Computed values

r²SCAN+rVV10 predicts that pyridine adsorbed on fluorinated monoclinic ZrO2(001), with 7.5 bridging F per nm² (adsorbed without dissociation, 0.93/nm²) has a closest bonding distance of adsorbate N to surface Zr of 2.41 Å.